Computed values

Formula  Case  Theory  Remark  Result
amorphous HfO2 with 6.7 OH per nm²  HfI4 adsorbed on a full inhibitor layer of bis(dimethylamino)dimethylsilane (bound by SiMe2(NMe2)2 + H* → SiC4H12N* + C2H7N; 1.7 per nm²), less one molecule per cell,, 1.19 nm² cell  transition-state theory on optB88-vdW//r2SCAN+rVV10  not checked against measurements; one patch of a glass that a learned potential made; with estimated vibrations  base-10 logarithm of the rate constant for desorption of the intact molecule in s⁻¹ at 150 °C 2.3; base-10 logarithm of the rate constant for desorption of the intact molecule in s⁻¹ at 250 °C 5.5; base-10 logarithm of the rate constant for desorption of the intact molecule in s⁻¹ at 350 °C 7.6
clean Cu(111)  reaction HfCl4 → HfCl3* + Cl* at a full inhibitor layer of butylamine (bound by BuNH2 → C4H10N* + ½ H2; 6.1 per nm²), 1.48 nm² cell, gas at 10 Pa  transition-state theory on r2SCAN+rVV10  not checked against measurements; a product has no bond to the surface, and might desorb; an inhibitor lifts off the surface, over an unknown barrier; from a constrained structure, not a true saddle; includes a rearrangement of the surface; the inhibitors move aside, over an unknown barrier; the top may be a constrained point on the way into the layer; with estimated vibrations  log10(r_net / s⁻¹) per site at 150 °C, competing reactions neglected -7.1; log10(r_net / s⁻¹) per site at 250 °C, competing reactions neglected -5.8; log10(r_net / s⁻¹) per site at 350 °C, competing reactions neglected -5.0
TiN(111), with a full layer of O in the places of the next N, and H on one O in three, carrying the product of O-H* + Ru(EtCp)(NC4H4) → O-Ru(EtCp)* + pyrrole  H2 adsorbed, 0.93 nm² cell  transition-state theory on optB88-vdW//r2SCAN+rVV10  not checked against measurements; the precursor's own reaction is doubtful  activation energy for molecular desorption from the Arrhenius equation at 250 °C 0.05 eV; base-10 logarithm of the rate constant for desorption of the intact molecule in s⁻¹ at 150 °C 12.5; base-10 logarithm of the rate constant for desorption of the intact molecule in s⁻¹ at 250 °C 12.6; base-10 logarithm of the rate constant for desorption of the intact molecule in s⁻¹ at 350 °C 12.7; base-10 logarithm of the rate constant for desorption of the intact molecule in s⁻¹ at 450 °C 12.7
clean W(110)  reaction [C7H5O2]* + HfCl4 → Cl* + [C7H5O2]HfCl3* at a full inhibitor layer of benzoic acid (bound by PhCOOH → C7H5O2* + ½ H2; 2.0 per nm²), 1.48 nm² cell, gas at 10 Pa  transition-state theory on r2SCAN+rVV10  not checked against measurements; a higher saddle may lie on the way; from a constrained structure, not a true saddle; the constraint may raise the top; the product can fall back, so it assumes a further step that takes 1 s; with estimated vibrations  log10(r_net / s⁻¹) per site at 150 °C, competing reactions neglected -6.7; log10(r_net / s⁻¹) per site at 250 °C, competing reactions neglected -8.1; log10(r_net / s⁻¹) per site at 350 °C, competing reactions neglected -9.0